Simulation summary

## cubic perovskite ZrBaO$_3$
DFT (r2SCAN) results
computed min. direct gap: 3.949 eV
expt.: smallest direct gap = 5.3 eV (cubic perovskite, Gamma-Gamma)